Computed values

Crystal  System  Functional  Remark  Quadrupole coupling C_Q of ¹⁷O [MHz]
amorphous InGaZnO4 of low density (5.53 g/cm³)  O atom (bonded to 1 In and 2 Ga; 3.13 Å from the defect) at an O vacancy (charge 0; the missing O was bonded to 4 In; nearest metals In at 2.0 Å, In at 2.1 Å, In at 2.5 Å, In at 2.5 Å and Ga at 3.5 Å)  HSE06 on r²SCAN geometries  such values missed their lab check; a learned potential made the glass  6.28